[HSE] monoclinic NiTi (P2_1/m, No. 11), +1% uniaxial strain along [100]: calculated electronic band gap = 0.00 eV; vs lab value: unstrained NiTi (martensite, P21/m): band gap = 0 eV (metallic, no gap)
[HSE] cubic Co4FeNi3 (Im-3m, No. 229): calculated electronic band gap = 0.00 eV
[vdW-DF-cx] SrPdAu4 (P-6m2): calculated electronic band gap = 0.00 eV
[GGA-PBEsol] monoclinic Na3AgAu2F6 (C2/m, No. 12): calculated electronic band gap = 1.76 eV
[SCAN+rVV10] trigonal TiAs2O6F2 (P-3, No. 147): calculated electronic band gap = 3.68 eV
[r2SCAN+D4] CaAl2Te4 (P4/nbm), -0.5% biaxial strain in the (001) plane: calculated electronic band gap = 1.72 eV
[rev-vdW-DF2] SrRh2Sn2 (I4/mmm): calculated electronic band gap = 0.00 eV
[HSE12] Rb4Li2BiSb (Amm2), +3% uniaxial strain along [001]: calculated electronic band gap = 1.18 eV